1. monoclinic La2SiO5: r2SCAN shifted to the HSE06 gap index of refraction at 589 nm along a principal axis tilted 22° from a 1.87, refractive index at 589 nm for light polarized along b 1.87, refractive index at 41° from [001] at a wavelength of 589 nm 1.90; vs lab value: refractive index 1.875 (at 589 nm, greatest principal value)
2. SrYPuO6 in P-31c: r2SCAN shifted to the HSE06 gap refractive index for 589 nm light polarised normal to the c axis 2.21, real part of the refractive index for E ∥ c at 589 nm 2.03
3. NiC4O4·6H2O in P21/c: r2SCAN+U+rVV10 shifted to the HSE06 gap refractive index at 589 nm for light polarized along b 1.57, refractive index at 25° from [001] at a wavelength of 589 nm 1.59, index of refraction at 589 nm along a principal axis tilted 30° from a 1.80
4. Li3NiCo2O6 in C2/m: r2SCAN+U shifted to the HSE06 gap index of refraction at 589 nm along a principal axis tilted 23° from a 2.17, refractive index at 37° from [001] at a wavelength of 589 nm 2.70, refractive index at 589 nm for light polarized along b 2.79
5. Ba2NiTcO6 in R-3m: r2SCAN+U shifted to the HSE06 gap refractive index for 589 nm light polarised normal to the c axis 1.84, real part of the refractive index for E ∥ c at 589 nm 2.07
6. VHBr4 in C2/c: r2SCAN+U+rVV10 shifted to the HSE06 gap refractive index at 23° from [001] at a wavelength of 589 nm 2.02, refractive index at 589 nm for light polarized along b 2.02, index of refraction at 589 nm along a principal axis tilted 21° from a 2.23
7. C12H10Cl2N2O4Pd in P-1: r2SCAN+rVV10 shifted to the HSE06 gap index of refraction at 589 nm along a principal axis tilted 20° from a 1.66, index of refraction at 589 nm along a principal axis tilted 37° from b 1.97, refractive index at 27° from [001] at a wavelength of 589 nm 2.10
8. BaAl4O7 in C2/c: r2SCAN shifted to the HSE06 gap index of refraction at 589 nm along a principal axis tilted 30° from a 1.62, refractive index at 589 nm for light polarized along b 1.64, refractive index at 45° from [001] at a wavelength of 589 nm 1.64